Simulation summary

When Al4SiO8 in C2/m is calculated with DFT (LDA), the hole mass (harmonic mean over directions) is 7.369 m_e.
When NbAu3Se2S2 in Cmm2 is calculated with PW91, the hole mass (harmonic mean over directions) is 0.482 m_e.
When Al3In2ScN6 in Cm is calculated with DFT-PBE (remark: doubtful), the hole mass (harmonic mean over directions) is 1.202 m_e.
When Zn3Cd2MgO6 in P31m is calculated with DFT-PBE, the hole mass (harmonic mean over directions) is 0.437 m_e, the shear modulus (Hill average) is 32.07 GPa, the Young's modulus (Hill average) is 87.74 GPa, the highest zone-centre vibration of the computed cell is 545.6 cm⁻¹, the energy of mixing from CdZnO2 and MgZnO2 in the P3m1 structure is -6.663 meV/atom and the Poisson's ratio (Hill average) is 0.368.